Relaxed structures from a DFT study of an O vacancy near the interface of Al2O3/SiO2 on Si(001)

They can include metastable forms and reference structures, such as a clean host or a free molecule. Learned potentials proposed many of the starting structures, and made any amorphous part.

A periodic cell (Al84H8O237Si236), relaxed in HSE06:
565
Lattice="10.8885 10.8885 0 -10.8885 10.8885 0 -0.3053 0.1939 35.7492" pbc="T T T"
Si -3.827 7.082 0.086
Si -3.815 17.961 0.107
Si 0.945 17.445 0.217
Si 1.025 6.554 0.282
Si -1.667 9.365 0.404
Si 9.217 9.363 0.423
Si -4.356 11.987 0.384
Si 6.577 12.029 0.423
Si -1.075 4.263 0.54
Si -6.66 9.917 0.544
Si -7.341 14.413 0.525
Si 3.569 14.441 0.534
Si 4.295 9.94 0.566
Si -8.957 12.648 0.622
Si 1.972 12.671 0.63
Si -1.113 15.12 0.559
Si -5.454 8.15 1.519
Si 5.462 8.154 1.542
Si 2.658 5.417 1.604
Si -2.751 5.518 1.596
Si -0.027 8.197 1.644
Si 2.627 16.334 1.556
Si -2.761 16.395 1.623
Si -0.037 19.077 1.647
Si -5.493 13.583 1.713
Si 5.408 13.609 1.734
Si 0.123 2.719 1.789
Si -2.795 10.887 1.753
Si 8.11 10.893 1.779
Si 0.126 13.593 1.781
Si -8.068 11.017 2.023
Si 2.842 11.021 2.022
Si 4.08 6.798 2.916
Si 4.058 17.688 2.897
Si -1.337 1.367 3.048
Si -4.089 4.145 2.984
Si -1.388 6.843 3.04
Si -1.349 12.247 3.032
Si -4.109 15.012 2.983
Si 1.388 4.139 3.149
Si -4.143 9.485 3.053
Si 1.347 9.54 3.054
Si 6.759 9.492 3.075
Si 1.383 15.039 3.123
Si -1.393 17.726 3.051
Si 1.339 20.42 3.058
Si -6.695 12.332 3.307
Si 4.202 12.343 3.313
Si -5.47 5.484 4.349
Si -2.712 2.766 4.364
Si -0.035 5.479 4.433
Si -8.15 8.153 4.357
Si -2.738 8.188 4.417
Si 2.741 8.156 4.356
Si -10.898 10.897 4.43
Si -0.013 10.899 4.42
Si -2.715 13.646 4.357
Si -5.464 16.363 4.363
Si -0.033 16.363 4.433
Si -2.731 19.076 4.432
Si -5.392 10.852 4.515
Si 5.499 10.86 4.525
Si -8.134 13.701 4.529
Si 2.751 13.715 4.515
Si -1.376 4.099 5.784
Si -4.106 6.824 5.75
Si 1.372 6.827 5.753
Si -6.816 9.509 5.791
Si -1.37 9.549 5.781
Si 4.072 9.512 5.792
Si -9.528 12.277 5.784
Si -4.017 12.267 5.778
Si 1.357 12.284 5.771
Si 6.874 12.275 5.784
Si -1.378 14.983 5.779
Si -6.772 15.051 5.833
Si 4.117 15.056 5.824
Si -4.1 17.708 5.758
Si 1.371 17.712 5.755
Si -1.368 20.44 5.792
Si -2.739 5.475 7.124
Si 0.015 8.19 7.114
Si -8.167 10.906 7.129
Si 2.717 10.912 7.122
Si -5.4 13.631 7.118
Si 5.485 13.636 7.117
Si -2.734 16.36 7.127
Si 0.018 19.076 7.118
Si 0.007 2.748 7.153
Si 2.722 5.5 7.163
Si -5.44 8.171 7.155
Si 5.448 8.171 7.156
Si -2.69 10.92 7.164
Si 8.198 10.924 7.169
Si 0.006 13.635 7.15
Si 2.724 16.387 7.162
Si -1.33 1.378 8.524
Si -4.085 4.12 8.49
Si 1.373 4.121 8.519
Si -6.814 6.843 8.529
Si -1.347 6.832 8.478
Si 4.075 6.843 8.529
Si -9.515 9.538 8.484
Si -4.064 9.547 8.507
Si 1.372 9.541 8.479
Si 6.822 9.549 8.508
Si -6.78 12.274 8.463
Si -1.329 12.263 8.521
Si 4.106 12.276 8.46
Si -4.083 15.005 8.49
Si 1.374 15.007 8.518
Si -1.345 17.718 8.48
Si -2.701 2.779 9.821
Si -5.463 10.894 9.843
Si 5.422 10.897 9.844
Si 2.782 13.647 9.848
Si -8.105 13.651 9.844
Si -2.698 13.666 9.82
Si -5.465 5.459 9.862
Si 0.013 5.505 9.879
Si -8.171 8.205 9.885
Si -2.681 8.189 9.871
Si 2.718 8.207 9.881
Si -10.858 10.874 9.855
Si 0.031 10.873 9.855
Si -5.464 16.346 9.86
Si 0.016 16.391 9.878
Si -2.682 19.078 9.867
Si -9.45 12.234 11.135
Si 1.44 12.227 11.141
Si -4.09 12.305 11.112
Si 6.795 12.308 11.116
Si -1.358 4.131 11.203
Si -4.09 6.822 11.18
Si -1.355 15.017 11.201
Si -4.088 17.71 11.178
Si 1.374 6.868 11.279
Si -6.812 9.539 11.253
Si -1.28 9.505 11.265
Si 4.076 9.539 11.255
Si -6.808 15.03 11.283
Si 4.079 15.03 11.284
Si 1.372 17.755 11.281
Si -1.284 20.395 11.262
Si 0.105 2.741 12.413
Si -2.702 10.969 12.412
Si 8.184 10.969 12.412
Si 0.106 13.628 12.414
Si -5.389 13.633 12.547
Si -2.762 5.481 12.56
Si -5.441 8.141 12.579
Si 5.451 8.142 12.578
Si -8.175 10.912 12.604
Si 2.714 10.904 12.615
Si 5.5 13.64 12.553
Si -2.758 16.369 12.557
Si 2.707 5.524 12.685
Si 2.706 16.41 12.686
Si 0.07 8.175 12.762
Si 0.062 19.063 12.757
Si -1.304 1.438 13.696
Si -4.045 9.62 13.74
Si 6.845 9.619 13.746
Si -1.299 12.323 13.697
Si 1.275 4.084 13.93
Si -6.787 12.305 13.869
Si 4.103 12.306 13.869
Si 1.275 14.97 13.931
Si -4.042 4.08 13.972
Si -1.403 6.727 14.007
Si -4.036 14.959 13.959
Si -1.407 17.617 14.012
Si -6.749 6.831 14.102
Si 4.148 6.828 14.1
Si -9.454 9.628 14.148
Si 1.446 9.616 14.173
Si -2.238 3.057 15.084
Si -2.517 8.508 15.081
Si -5.501 10.811 15.102
Si 5.391 10.817 15.104
Si -2.235 13.944 15.082
Si -2.52 19.396 15.096
Si -0.567 4.857 15.205
Si -0.337 10.828 15.218
Si 10.547 10.83 15.214
Si -7.981 13.844 15.176
Si 2.907 13.84 15.177
Si -0.567 15.745 15.205
Si -5.644 15.99 15.341
Si 3.19 8.543 15.442
Si -7.724 8.559 15.415
O -1.293 9.526 15.365
Si 5.233 15.999 15.359
O -1.295 20.415 15.37
O -6.527 9.637 15.594
O 4.369 9.643 15.6
O -6.875 14.96 15.597
O 4.009 14.96 15.6
H -4.853 11.419 16.29
H 6.042 11.427 16.289
O -2.599 13.118 16.472
O 8.288 13.114 16.472
H -0.177 5.174 16.607
O -3.174 8.342 16.573
O 7.717 8.345 16.593
O -8.563 13.265 16.587
O 2.329 13.253 16.586
H -0.178 16.06 16.607
O -0.458 0.66 16.686
O -0.46 11.547 16.688
O -5.084 16.24 16.847
O -5.12 5.367 16.874
O -8.035 8.21 17.001
O 2.938 8.167 17.035
Si -1.702 12.23 17.505
Si 9.187 12.225 17.503
O -3.012 6.248 18.042
Si -2.806 7.829 18.033
O -3.004 17.133 18.06
Si -2.798 18.714 18.051
O -7.053 10.412 18.236
O 3.847 10.399 18.244
Si -8.308 13.278 18.171
Si 2.587 13.265 18.17
Si -4.386 5.427 18.302
O 8.324 11.168 18.348
Si -4.379 16.304 18.287
Si -7.659 8.918 18.404
Si 3.272 8.897 18.439
O -2.568 11.176 18.351
O -1.07 2.431 18.513
O -6.738 12.902 18.537
O 4.157 12.889 18.534
O -1.064 13.324 18.512
O -1.317 8.059 18.623
O -1.305 18.949 18.629
O 2.316 3.842 18.859
O -9.257 12.191 18.888
O 1.639 12.176 18.886
O 2.323 14.718 18.857
O -3.944 4.026 18.978
O -3.94 14.909 18.975
O -3.808 8.662 19.116
O 7.094 8.647 19.155
O 1.855 9.022 19.237
O -9.052 9.069 19.241
Si -6.559 11.497 19.308
Si 4.339 11.487 19.313
O 5.681 6.152 19.414
O -6.704 8.219 19.442
O -5.177 6.162 19.456
O 4.222 8.266 19.532
Al -3.286 10.363 19.687
Al 7.615 10.361 19.691
O -5.054 11.134 19.883
O 5.846 11.127 19.891
Al -5.169 7.768 20.03
Si -0.934 2.715 20.07
Al 5.748 7.722 20.069
Si -0.929 13.607 20.069
O 0.104 3.913 20.283
Si -1.215 8.023 20.251
O 0.115 14.801 20.285
Si -1.196 18.913 20.257
Si 1.718 4.036 20.356
Si 1.729 14.918 20.355
Si -3.81 3.803 20.573
O -1.721 9.549 20.617
O 9.189 9.552 20.623
Al -9.342 11.915 20.583
Al 1.546 11.91 20.581
Si -3.805 14.692 20.572
O -7.396 11.598 20.745
O 3.501 11.591 20.747
O -0.336 1.331 20.819
O -2.343 3.092 20.752
Si 1.563 8.773 20.776
O -0.336 12.218 20.815
O -2.336 13.987 20.753
Si 1.574 19.672 20.779
O -1.963 6.8 20.9
O 0.257 7.894 20.862
O -1.951 17.693 20.903
O 0.277 18.776 20.866
O 2.154 5.42 20.966
O -4.972 13.708 21.044
O 5.913 13.705 21.043
O 2.181 16.298 20.964
O 2.154 13.551 21.248
O 2.149 2.673 21.251
O -3.087 11.36 21.284
O 7.806 11.35 21.293
Al -4.646 12.07 21.41
Al 6.249 12.071 21.414
O -9.496 10.274 21.508
O 1.395 10.269 21.493
Al -1.402 10.98 21.64
O -3.718 15.935 21.64
O -3.716 5.035 21.657
O -4.878 8.146 21.684
Al 9.495 10.981 21.651
O 6.059 7.964 21.76
O 2.526 8.147 21.937
O 2.555 19.043 21.922
Al -2.066 5.621 22.161
Al 2.86 6.383 22.186
Al -7.334 12.819 22.239
Al 3.559 12.805 22.235
Al -2.073 16.519 22.166
Al 2.881 17.276 22.177
O 4.483 5.827 22.518
O 4.505 16.72 22.527
O -5.74 12.04 22.784
O 5.158 12.037 22.789
O -1.009 4.523 22.906
O -1.014 15.419 22.906
Al -4.6 5.909 23.09
Al -8.534 9.937 23.071
Al 2.362 9.918 23.06
Al -4.617 16.849 23.052
Al -5.313 8.651 23.237
O -0.888 10.886 23.244
Al 5.582 8.622 23.259
O 10.001 10.895 23.257
O -8.285 11.72 23.385
O 2.605 11.705 23.378
O 4.058 9.534 23.521
O 3.364 14.045 23.546
O -2.805 6.423 23.564
O -6.847 9.541 23.575
O -7.519 14.055 23.556
O -2.809 17.332 23.562
O 2.344 5.833 23.796
O 2.347 16.72 23.783
Al 4.027 4.771 23.944
Al 4.016 15.647 23.939
O -4.481 10.008 24.097
O 6.409 9.987 24.104
O -4.995 15.438 24.076
O 5.886 15.402 24.09
Al -5.948 11.012 24.177
Al 4.939 10.991 24.167
O 0.517 2.468 24.268
O -5.056 7.283 24.268
O 5.813 7.271 24.31
O 0.514 13.357 24.251
Al -0.752 3.748 24.392
Al -0.757 14.636 24.387
Al -0.695 1.163 24.499
O -0.13 7.53 24.483
Al -0.693 12.049 24.48
Al -8.668 13.085 24.531
Al 2.215 13.072 24.52
O -0.129 18.42 24.479
O -9.213 9.43 24.625
O 1.683 9.422 24.621
Al -1.862 7.206 24.802
Al -1.86 18.096 24.805
O -1.911 2.374 24.921
Al 1.06 6.287 24.863
O -1.911 13.255 24.904
Al 1.055 17.169 24.851
O -2.035 8.946 25.027
O -2.032 19.835 25.043
Al -0.122 9.267 25.237
Al -0.119 20.153 25.249
O -0.037 4.976 25.437
O -0.044 15.862 25.434
Al -3.539 9.638 25.543
Al 7.344 9.622 25.56
O 4.124 4.734 25.724
Al -7.717 9.395 25.663
Al 3.15 9.394 25.692
O 4.17 10.948 25.748
O -10.994 11.046 25.744
O -0.099 11.048 25.727
O 4.104 15.594 25.713
O -6.706 10.969 25.759
Al 5.936 15.131 25.826
Al -4.931 15.154 25.81
O -7.101 7.769 25.912
O 3.78 7.779 25.941
Al -5.457 7.21 25.998
Al 5.421 7.203 26.038
O -5.083 13.222 25.99
O 5.793 13.198 25.993
Al -3.23 13.034 26.22
Al 7.649 13.017 26.231
O -8.197 13.082 26.232
O 2.677 13.065 26.224
O -3.164 11.137 26.319
O 7.715 11.128 26.321
O -3.277 3.924 26.412
O -3.25 14.833 26.378
O 1.524 6.557 26.549
O -2.021 6.752 26.525
O 1.515 17.446 26.536
O -2.005 17.646 26.535
O -4.623 8.676 26.62
O 6.261 8.67 26.65
O -4.582 5.86 26.706
O -4.571 16.748 26.746
Al -6.538 12.618 26.838
Al 4.335 12.6 26.832
O -0.14 9.076 27.045
O -0.119 19.958 27.056
Al 0.305 5.354 27.222
Al 0.294 16.252 27.222
Al 3.357 4.711 27.273
Al -2.891 5.39 27.328
O -8.353 9.215 27.324
O 2.504 9.214 27.344
Al 3.336 15.583 27.259
Al -2.875 16.284 27.33
Al -10.691 10.995 27.481
Al 0.181 10.998 27.468
Al 2.666 18.338 27.536
O 1.677 4.232 27.575
Al 2.665 7.452 27.564
O 1.657 15.114 27.564
O -0.034 2.074 27.719
Al -1.272 7.935 27.732
O -0.051 12.966 27.703
Al -1.26 18.829 27.749
O -1.212 4.519 27.83
O -1.225 15.423 27.842
Al 1.687 2.421 27.883
Al 1.671 13.307 27.874
O 3.953 6.219 27.987
O -2.762 12.811 27.965
O 8.134 12.788 27.97
O -6.681 14.216 28.011
O 4.191 14.2 27.999
O 3.928 17.088 27.958
Al -2.746 10.981 28.067
Al 8.148 10.958 28.069
O -9.093 11.47 28.07
O 1.774 11.471 28.069
O -2.684 8.912 28.24
O 8.212 8.925 28.236
Al -1.402 2.863 28.44
Al -4.46 8.765 28.426
O -6.498 11.606 28.416
O 4.375 11.584 28.412
Al -1.404 13.765 28.446
O -0.301 6.626 28.492
Al 6.434 8.771 28.459
Al -7.821 10.364 28.494
Al 3.036 10.363 28.511
O -0.287 17.52 28.508
O 9.804 10.846 28.721
O -1.093 10.858 28.72
O -6.214 9.042 28.883
O 4.652 9.011 28.899
O -4.193 10.729 29.005
O 6.686 10.712 29.002
O -2.79 5.756 29.327
O -4.829 7.133 29.412
O 2.342 7.234 29.424
O -2.75 16.687 29.406
O 2.36 18.134 29.407
O 6.128 7.209 29.523
O 2.281 2.729 29.685
Al -0.973 5.299 29.663
Al -6.728 6.722 29.681
Al 4.169 6.737 29.716
Si -5.394 11.594 29.718
Si 5.484 11.581 29.71
O 2.27 13.605 29.673
Al -0.951 16.206 29.697
Al 4.047 14.144 29.773
Al -6.831 14.159 29.784
O -1.518 3.556 30.059
O -1.499 14.448 30.069
O 0.817 4.837 30.237
O -8.01 9.903 30.209
O 2.85 9.887 30.217
O -5.512 13.096 30.238
O 5.372 13.086 30.22
O 0.842 15.727 30.233
Si 9.965 10.74 30.369
Si -0.917 10.76 30.367
O 4.139 15.898 30.425
O 4.119 5.022 30.451
Si -3.759 6.475 30.454
Si -6.533 9.241 30.512
Si 4.332 9.237 30.523
Si -3.694 17.403 30.557
Al 1.241 6.695 30.731
O -1.186 9.221 30.712
O -10.308 11.041 30.695
O 0.584 11.066 30.7
Al 1.283 17.607 30.738
O -1.24 20.098 30.722
Si 1.397 3.44 30.935
O 5.167 10.551 30.946
O -1.93 11.82 30.945
O 8.954 11.81 30.932
Si 1.405 14.328 30.93
O -0.616 6.637 30.992
O -5.704 10.555 30.95
O -0.554 17.523 31.038
O -6.515 7.816 31.166
O 4.337 7.822 31.201
O -3.014 7.649 31.264
Al -1.436 2.501 31.479
Al -9.153 10.123 31.511
Al 1.713 10.121 31.526
Al -1.427 13.4 31.495
O -2.904 18.458 31.502
Si -1.467 7.909 31.571
O 0.282 2.675 31.738
O -4.284 5.603 31.719
O -4.328 16.494 31.746
Si -1.341 18.818 31.699
O 0.293 13.58 31.756
O 2.715 3.608 31.929
O 2.746 14.479 31.9
O 1.239 19.313 31.877
Si 3.382 5.086 31.998
O 2.234 6.147 32.038
O 1.195 8.441 31.953
Si 3.416 15.957 31.977
O 2.281 17.027 32.03
O -2.558 2.852 32.688
O 2.598 10.937 32.74
O -2.549 13.76 32.702
O -8.312 10.924 32.767
O -1.066 8.048 33.131
O 4.492 16.163 33.123
O 4.448 5.309 33.151
Si -4.818 5.552 33.285
Si -4.853 16.431 33.308
Si 0.343 19.239 33.296
Si 0.504 8.363 33.461
O 0.512 20.756 33.856
O 0.623 9.881 33.997
Si -3.142 3.1 34.117
O -4.214 4.301 34.058
Si -3.189 13.962 34.117
O -4.276 15.151 34.055
Si -9.001 10.725 34.187
Si 1.99 10.769 34.2
O -4.584 6.796 34.312
O -4.585 17.66 34.346
O 0.876 18.232 34.441
O 1.117 7.35 34.548
O -3.964 12.69 34.754
O 6.979 12.739 34.802
O -9.461 12.094 34.907
O 1.544 12.155 34.892
H -7.303 14.837 34.855
H 3.613 14.834 34.86
H -1.443 10.297 34.993
H 9.44 10.288 35.006
O -1.932 3.55 35.079
O -8.039 9.778 35.1
O 2.982 9.824 35.073
O -2.017 14.395 35.132
O -3.032 8.442 35.569
O 7.888 8.415 35.552
O -0.372 5.588 35.669
O -5.82 11.113 35.678
O 5.138 11.138 35.716
O -0.434 16.448 35.658
